crystal; system; method; remark; result
one Cr atom on free-standing monolayer 1H-MoS2 with one S vacancy in the upper face, at 6% biaxial tension; where it lands from above; r2SCAN+rVV10; -; "net Bader charge of Cr 0.65 e; μ_Cr (Hirshfeld) 4.03 Bohr magnetons; total magnetic moment 2 Bohr magnetons; minimum Cr–Mo separation 2.74 Å"
α-cristobalite SiO2(101) with 4.9 single silanols per nm²; "band of the bend of OH bonded to B (mixed with the B-O stretch of OH bonded to B; the lower in wavenumber of 2 such; one mode per cell) at the reacting site before the step B-O-H* + HfCl4 → B-O-HfCl3* + HCl (earlier: BCl3 binds at O-H and loses Cl as HCl, then H2O replaces the grafted group's Cl with OH, releasing HCl (twice)), 1.6 nm² cell"; r2SCAN+rVV10; -; relative weight of the specified vibration in the band 60 %
aqueous cleavage of the In-O bond of In(OH)2(H2O)-OSn(OH)3 (a cluster model of an oxide of In, Ga, Zn or Sn, such as IGZO or ITO) by H2O2 (keeping its O-O bond); alternative path (not the lowest found) with the incoming ligand adding to the metal first, 3 extra explicit waters, 1 M etchant; LC-ωPBE-D3(BJ)/SMD//B3LYP-D4; "this method missed its lab check; the metal has fewer neighbors than in many solids, so may react far more easily than its film; the metal may hold too few waters; ωB97M-V's barriers on metals are below measured ones; forms with a further bridge, which can be much lower, were left out"; ΔG‡(25 °C, largest rise from reactants or any earlier minimum) 58.6 kJ mol⁻¹
SiH3CH3* → SiH2CH3* + H* on Si-terminated Mo3Si(110) with 17.7 Si/nm² preadsorbed; surface cell area 1.35 nm²; harmonic transition-state theory on optB88-vdW//rev-vdW-DF2; "the same calculation in rev-vdW-DF2 missed its lab check on clean surfaces' barriers; the surface itself rearranges; the layer rearranges into a lower form than its reference; the search may have missed a lower arrangement of the layer"; log10 of the reverse reaction rate per site in s⁻¹ at unit coverages and 300 °C 1.3